Simulation summary

## La3Rh4Ge4 [Immm]
LAK results
near-Fermi-level density of states (DOS, window half-width ≈ 0.4 eV): 0.505 states/eV per atom

## Ca6MoWO12 [R-3]
DFT-r2SCAN results
remark: doubtful
m_e*: 4.35 m₀

## CdGe2Br6 [C2/m]
Hartree-Fock results
50th-percentile optical transition energy: 12.28 eV

## HfPd2In [P4/mmm], -0.8% biaxial strain in the (001) plane
r²SCAN+SOC results
near-Fermi-level density of states (DOS, window half-width ≈ 0.2 eV): 0.458 states/eV per atom
average Fermi velocity: 4.527 10⁵ m/s
strain energy per atom: 1.501 meV atom⁻¹
mean in-plane stress (negative in compression): -1.477 GPa

## NiAgIn4 [P4/mmm]
DFT-HSE06 results
calculated electronic band gap: 0.00 eV

## Ca4As2ClI [R-3m]
BLYP results
calculated direct band gap: 1.859 eV

## VSn [I4/mmm]
DFT-PBEsol results
near-Fermi-level density of states (DOS, window half-width ≈ 0.2 eV): 0.764 states/eV per atom
average Fermi velocity: 3.091 10⁵ m/s

## C10H8BrNO2S [P-1]
mBEEF results
remark: doubtful
directionally averaged hole effective mass (harmonic mean): 3.206 m₀

## FeGaAl [I4mm]
WC results
second-order elastic constant C44: 147.2 GPa
Poisson's ratio from the Hill-averaged bulk and shear moduli: 0.248
speed of sound (longitudinal, polycrystalline): 6.564 km/s
isotropic aggregate V_S: 3.797 km/s
θ_D^el: 537.5 K

## Zr8SiC3 [R-3m], at 8 GPa
DFT-PBEsol results
calculated electronic band gap: 0.00 eV

## PbGe11Si2 [R3m]
SOGGA results
remark: doubtful: it includes the strain energy of another functional's geometry
E_f: 0.09 eV per atom

## Ag6SbPSe6 [R3]
MACE-MPA-0 (machine-learned potential) results
E_f: -0.11 eV per atom

## InGa4P2As3 [Imm2]
DFT-HSE06 results
distance from As to its farthest first-shell neighbor: 2.609 Å

## Y4Sb3Bi [Cmmm]
DFT-r2SCAN results
mean atomic volume: 30.4 A^3/atom

## TiOsFeAl [F-43m], +2.4% biaxial strain in the (001) plane
HSE12s results
calculated electronic band gap: 0.00 eV

## CaAu4Bi4 [I4/m]
DFT (LDA) results
E_f: -0.16 eV per atom

## Mg6AgGa2 [P-62m]
DFT-HSE06 results
second-order elastic constant C33: 63.27 GPa
second-order elastic constant C44: 21.23 GPa
Poisson's ratio from the Hill-averaged bulk and shear moduli: 0.269
speed of sound (longitudinal, polycrystalline): 4.853 km/s
isotropic aggregate V_S: 2.730 km/s
θ_D^el: 333.0 K

## Rb2GeH5F [I4mm]
DFT-PBEsol results
E_f: -0.55 eV per atom

## C10H12N2 [Cc], at 0.5 GPa
r²SCAN0 results
calculated direct band gap: 4.756 eV

## ScGa2AlN4 [Pm], +4.5% shear strain between [100] and [010]
DFT-PBEsol results
remark: doubtful
directionally averaged hole effective mass (harmonic mean): 0.729 m₀

## LiFeSe2 [R-3m]
r²SCAN+SOC results
near-Fermi-level density of states (DOS, window half-width ≈ 0.2 eV): 0.606 states/eV per atom
max. atomic spin moment m_s: 3.724 μ_B
highest atom-resolved orbital moment m_L in absolute value: 0.053 μ_B

## C18H12N4 [P-1]
DD-r²SCANH results
calculated electronic band gap: 3.01 eV

## Zr3PdSi3 [C2/m]
MACE-MPA-0 (machine-learned potential) results
mean atomic volume: 17.3 A^3/atom

## BaGe4O9 [P321]
vdW-DF-cx results
calculated electronic band gap: 3.35 eV